According to r2SCAN on HSE06 geometries, a Ni substitutional on Hf in hafnon (HfSiO<sub>4</sub>) (charge -1, spin 3/2, about Cs symmetry, nucleus: Ni with 6 O at 1.99 to 2.13 Å, part of the defect and with the most spin) (remark: transition-metal guests' couplings missed their lab check; much of the isotropic part may be the PAW potential's error; the orbital term is left out, and may be large) has a Fermi contact term for ⁶¹Ni of 61.1 MHz.